First-principles data

At the DFT-r2SCAN level, Hf2ZrTiN (P4/mmm) shows a mean Hf Bader volume of 20.4 Å3, a mean Zr Bader volume of 18.4 Å3, a mean Ti Bader volume of 17.8 Å3 and a mean N Bader volume of 12.1 Å3.
According to DFT-r2SCAN, Ba2Mg12Al5 intermetallic (R-3m, #166) has a mean Ba Bader volume of 30.4 Å3, a mean Mg Bader volume of 12.9 Å3 and a mean Al Bader volume of 47.9 Å3.
According to r2SCAN+rVV10, CuMnTe4 (copper manganese telluride) (P21/c, #14) has a mean Cu Bader volume of 14.0 Å3, a mean Mn Bader volume of 13.6 Å3 and a mean Te Bader volume of 31.2 Å3.
According to r2SCAN+rVV10, SrIn2P2 (strontium indium phosphide) (P63/mmc, #194) has a mean Sr Bader volume of 18.8 Å3, a mean In Bader volume of 25.1 Å3 and a mean P Bader volume of 30.6 Å3.
According to DFT-r2SCAN, PtSi64 (platinum silicide) (P-43m, #215) has a mean Pt Bader volume of 20.6 Å3 and a mean Si Bader volume of 20.0 Å3.
At the DFT-r2SCAN level, Mg3IrIn3 intermetallic (P63/mmc, #194) shows a mean Mg Bader volume of 6.6 Å3, a mean Ir Bader volume of 40.5 Å3 and a mean In Bader volume of 28.2 Å3.
At the r2SCAN+rVV10 level, 2H-molybdenum disulfide shows a mean Mo Bader volume of 12.4 Å3 and a mean S Bader volume of 20.9 Å3.
At the DFT-r2SCAN level, Hf4NiIr3 intermetallic (I4/mmm, #139) shows a mean Hf Bader volume of 12.8 Å3, a mean Ni Bader volume of 15.3 Å3 and a mean Ir Bader volume of 23.8 Å3.
According to DFT-r2SCAN, Ca3Rh2As3 (calcium rhodium arsenide) (Cmcm, #63) has a mean Ca Bader volume of 13.7 Å3, a mean Rh Bader volume of 22.7 Å3 and a mean As Bader volume of 25.6 Å3.
At the DFT-r2SCAN level, NbNi2Zn2 intermetallic (Cmmm, #65) shows a mean Nb Bader volume of 13.8 Å3, a mean Ni Bader volume of 13.1 Å3 and a mean Zn Bader volume of 14.0 Å3.
According to DFT-r2SCAN, melilite-type Ba2CdGe2O7 has a mean Ba Bader volume of 25.5 Å3, a mean Cd Bader volume of 17.9 Å3, a mean Ge Bader volume of 8.6 Å3 and a mean O Bader volume of 17.2 Å3.
At the DFT-r2SCAN level, Li6Sr3Ta2O11 (lithium strontium tantalum oxide) (Pmma, #51) shows a mean Li Bader volume of 3.0 Å3, a mean Sr Bader volume of 15.8 Å3, a mean Ta Bader volume of 9.7 Å3 and a mean O Bader volume of 15.5 Å3.